Simulation summary

OH-terminated a-SiO2, 4.1 OH/nm², etch step (*O)2SiF2 + HF(g) → (*O)SiF3 + *OH (HF breaking the Si-O back bond, with a neighbouring group of the surface as the proton's relay; once the site has reacted with 1 HF), Si site, starting bonds (Å): F 1.57, F 1.58, O 1.59, O 1.61, cell 1.45 nm²; r2SCAN+rVV10 (remark: this method missed its lab check on barriers; a lower path may exist; one patch of a glass that a learned potential made; one site of one small amorphous model; the surface is metastable, as it has a lower form); Ea from the adsorbed state 2.00 eV; energy of the transition state relative to the isolated reactants 1.33 eV; reverse reaction barrier 1.82 eV
underdense amorphous InGaZnO4 of density 5.24 g/cm³, O atom (bonded to 1 Ga and 2 Zn; to 2 Ga and 1 Zn without the defect; 3.17 Å from the defect) at interstitial H (charge +1; as a hydroxyl; nearest metals In at 2.6 Å, Zn at 2.6 Å, Ga at 2.7 Å, In at 2.8 Å and Zn at 2.8 Å); DFT (r2SCAN) (remark: such values missed their lab check; a learned potential made the glass); NQCC C_Q for ¹⁷O 4.48 MHz; quadrupolar asymmetry parameter ηQ 0.87
monoclinic HfO2 (P21/c), F on O's site next to a vacancy of O, on the O site with 4 Hf neighbours at a mean 2.20 Å and the O site with 3 Hf neighbours at a mean 2.08 Å, net spin 0 μB at charge +1 and 1 μB at charge 0; DFT (r2SCAN) (remark: from an extrapolated curve; such barriers missed their lab check, and real ones can be far lower); classical thermal barrier for electron capture from the 1D configuration-coordinate model, starting charge state +1 0.02 eV; non-radiative electron-capture barrier by Marcus theory, starting from charge state +1 0.03 eV
reaction H2* + F* → HF* + H* on Ru(0001) precovered with 5.9 I per nm², slab cell with a surface area of 1.02 nm²; r2SCAN+rVV10//rev-vdW-DF2 (remark: not checked against measurements); ΔE of reaction with adsorbates at infinite separation 0.26 eV
Mo(110) (clean surface), C atom (in C4H12NSi; bonded to 3 H and N; one of 2 alike) of reacted SiMe3(NMe2) (split into C4H12NSi (on Mo) and CH3 (on Mo)), 0.89 nm⁻² coverage; r2SCAN ΔSCF on r2SCAN+rVV10 geometries (remark: its lab check passed, but had no case like this; other products may be lower); C 1s binding energy (referenced to the Fermi level, calibrated to one measured line) 285.65 eV